First-principles data

Compound; Case; Theory; Remark; Result
SiBrI₂(a) → SiBrI(a) + I(a) on the Si-terminated (110) face of Mo₃Si; -; optB88-vdW//rev-vdW-DF2; the same calculation in rev-vdW-DF2 missed its lab check; intrinsic activation energy of the surface step, from the adsorbed reactant 0.18 eV
decomposition of surface-bound CH₂CH to surface-bound CH₂C and hydrogen adatom on Pt(111); -; optB88-vdW//rev-vdW-DF2; the same calculation in rev-vdW-DF2 missed its lab check; intrinsic activation energy of the surface step, from the adsorbed reactant 0.60 eV
reaction Rh(acac)(CO)2* → Rh(acac)(CO)* + CO* on Rh(111) precovered with 3.8 NH per nm²; 1.57 nm² cell, acac: acetylacetonate; r²SCAN+rVV10//rev-vdW-DF2; "the same calculation in rev-vdW-DF2 missed its lab check on clean surfaces' barriers; the slab's lower magnetic state isn't used"; "intrinsic activation energy of the surface step, from the adsorbed reactant 0.42 eV; E_a,app (from the gas-phase reactant) -3.04 eV; difference in gas-referenced transition-state energy between the covered and clean surfaces (covered − clean) 0.67 eV"
the reaction Ir(cyclo[CCHCHCHCH])(CH2CHCHCH2)* → Ir(CH2CHCHCH2)* + cyclo[CCHCHCHCH]* on Ir(211); -; r²SCAN+rVV10//rev-vdW-DF2; the same calculation in rev-vdW-DF2 missed its lab check; intrinsic activation energy of the surface step, from the adsorbed reactant 1.59 eV
dissociation of adsorbed NO into adsorbed N and O on Al/Sc-terminated Al₃Sc(111); -; r²SCAN+rVV10//rev-vdW-DF2; the same calculation in rev-vdW-DF2 missed its lab check; intrinsic activation energy of the surface step, from the adsorbed reactant 0.27 eV
the reaction MoO2Br* → MoOBr* + O* on Mo(110); -; rev-vdW-DF2; "this method missed its lab check; the saddle has no imaginary mode on a rigid slab; the saddle is mainly another motion than the bond's breaking"; intrinsic activation energy of the surface step, from the adsorbed reactant 0.34 eV
reaction cyclo[C(CH2CH3)CH2CH2CHCH]* → EtCpH* + H* on Ru(10-11); EtCpH: 1-ethylcyclopentadiene; r²SCAN+rVV10//rev-vdW-DF2; the same calculation in rev-vdW-DF2 missed its lab check; intrinsic activation energy of the surface step, from the adsorbed reactant 0.13 eV
reaction Zn(iPr-amd)(C2H5)* → Zn(C2H5)* + iPr-amd* on Co(0001); iPr-amd: N,N'-diisopropylacetamidinate; optB88-vdW//rev-vdW-DF2; the same calculation in rev-vdW-DF2 missed its lab check; "intrinsic activation energy of the surface step, from the adsorbed reactant 0.16 eV; E_a,app (from the gas-phase reactant) -2.22 eV"
bond-breaking step that turns adsorbed CH₃CO into adsorbed CH₃C plus oxygen adatom on Al/Co-terminated CoAl(110); -; r²SCAN+rVV10//rev-vdW-DF2; "the same calculation in rev-vdW-DF2 missed its lab check; the slab's lower magnetic state isn't used"; intrinsic activation energy of the surface step, from the adsorbed reactant 0.51 eV
fragmentation of surface-bound CHC(CH)CH into surface-bound CHCCH and CH on the silicon-terminated (101̄1) face of MoSi₂ in its hexagonal form; -; optB88-vdW//rev-vdW-DF2; "the same calculation in rev-vdW-DF2 missed its lab check; the surface itself rearranges"; intrinsic activation energy of the surface step, from the adsorbed reactant 1.38 eV
breakdown of Co(CO)(NO) already adsorbed on Co/Si-terminated CoSi₂(110) into Co(NO)* and CO*; -; r²SCAN+rVV10//rev-vdW-DF2; "the same calculation in rev-vdW-DF2 missed its lab check; the surface itself rearranges; the saddle is mainly another motion than the bond's breaking"; intrinsic activation energy of the surface step, from the adsorbed reactant 0.12 eV
surface reaction Mo(NH₂)F₂(ads) → Mo(HF)(NH)F(ads) on Mo/N-terminated β-Mo₂N(001); -; rev-vdW-DF2; this method missed its lab check; intrinsic activation energy of the surface step, from the adsorbed reactant 1.55 eV